Computed values

We ran GGA-PBEsol on V_Cu (q = 0) in trigonal CoCuSnBi (No. 156) (36-atom cell, from the pure elements) and found that its formation energy is 0.37 eV.
When a neutral Zr vacancy in ZrTa2WC4 (I-4m2) (32-atom cell, from the pure elements) is calculated with vdW-DF-cx (remark: doubtful: it includes the strain energy of another functional's geometry), the formation energy is 4.81 eV.
When Al_i (q = 0) in trigonal HfPdNiAl (No. 164) (32-atom cell, from the pure elements) is calculated with r2SCAN+SOC (remark: doubtful: it includes the strain energy of another functional's geometry), the formation energy is 0.19 eV.
We ran r2SCAN+D3(BJ) on Y_i (q = 0) in melilite-type Be2Y2SiO7 (48-atom cell, from the pure elements) and found that its formation energy is 7.94 eV.
We ran HSE on V_Ta (q = 0) (14-fold site) in hexagonal Ta4Cr3 (No. 191) (28-atom cell, Cr-rich) (remark: doubtful: it includes the strain energy of another functional's geometry) and found that its formation energy is 4.36 eV.
When a neutral Sn interstitial in In3Sn5 (Pmmm) (32-atom cell, Sn-rich) is calculated with BEEF-vdW (remark: doubtful: it includes the strain energy of another functional's geometry), the formation energy is 2.19 eV.
We ran GGA-PBEsol on V_Al (q = 0) in trigonal Sc3RuGa2Al3 (No. 157) (27-atom cell, from the pure elements) and found that its formation energy is 2.75 eV.
We ran HSE on Hf_i (q = 0) in trigonal Hf2Se3 (No. 163) (40-atom cell, Hf-rich) (remark: doubtful: it includes the strain energy of another functional's geometry) and found that its formation energy is 1.09 eV.
When a neutral Fe-on-Ta antisite in TaFe (Pm-3m) (32-atom cell, Ta-rich) is calculated with SOGGA (remark: doubtful: it includes the strain energy of another functional's geometry), the formation energy is 1.22 eV.
We ran PET-OMat-S (machine-learned potential) on Nb_W (q = 0) in orthorhombic ordered NbW0.5Mo1.5 (No. 65) (36-atom cell, from the pure elements) and found that its formation energy is -0.04 eV.
We ran GGA-PBEsol on O_i (q = 0) in tetragonal Sc2ZrGa9 (No. 123) (24-atom cell, from the pure elements) and found that its formation energy is -1.78 eV.
We ran GGA-PBEsol on a neutral Ni vacancy (next to 8 Al, 2 Co and 4 Rh) in Rh3CoNi3Al7 (P1) (28-atom cell, from the pure elements) and found that its formation energy is 1.02 eV.
We ran r²SCAN on a neutral Pb-on-Se antisite (site 2 of 2) in Pb4SSe3 (Imm2) (32-atom cell, from the pure elements) (remark: doubtful: it includes the strain energy of another functional's geometry) and found that its formation energy is 3.16 eV.
We ran r²SCAN on a neutral As-on-S antisite (site 4 of 4) in CuPbAsS3 (Pmn21) (24-atom cell, from the pure elements) and found that its formation energy is 1.57 eV.
When Br_Cl (q = 0) in tetragonal SrClBr (No. 129) (24-atom cell, from the pure elements) is calculated with GGA-PBEsol, the formation energy is 0.46 eV.
We ran r2SCAN+SOC on Ta_W (q = 0) in rhombohedral Ta5W2 (No. 166) (28-atom cell, W-rich) (remark: doubtful: it includes the strain energy of another functional's geometry) and found that its formation energy is 0.35 eV.